Simulation summary

At the r2SCAN+rVV10//rev-vdW-DF2 level, the elementary step CHCO* + * → CH* + CO* on Ir(100) (remark: not checked against measurements) shows a Δ$_r$E for separately adsorbed species of -1.47 eV.

According to rev-vdW-DF2, HCOOH* dissociation to COOH* and H* on the PhEt-covered Ru(10-15) surface (1.8 PhEt/nm²) (1.69 nm² cell, PhEt: ethylbenzene) (remark: not checked against measurements; an adsorbed state may be short-lived) has a Δ$_r$E for separately adsorbed species of -0.64 eV.

At the r2SCAN+rVV10//rev-vdW-DF2 level, CH$_2$CH* → CH$_2$C* + H* on Rh(100) (remark: not checked against measurements) shows a Δ$_r$E for separately adsorbed species of -0.42 eV.